Simulation summary

Task: estimate the MACE-MPA-0 (machine-learned potential) result for tetragonal Sr2TiNbO6 [P4/mmm].
Answer: C44 76.75 GPa, Voigt-Reuss-Hill Poisson ratio ν_VRH 0.275, aggregate compressional wave velocity V_P 7.379 km s⁻¹, polycrystalline shear wave velocity 4.113 km s⁻¹ and Debye temperature Θ_D from the average sound velocity 580.3 K

Q: What does DFT-PBEsol give for TaWMoRu [F-43m]?
A: The C44 is 120.0 GPa, the Voigt-Reuss-Hill Poisson ratio ν_VRH is 0.314, the aggregate compressional wave velocity V_P is 5.453 km s⁻¹, the polycrystalline shear wave velocity is 2.841 km s⁻¹ and the Debye temperature Θ_D from the average sound velocity is 380.1 K.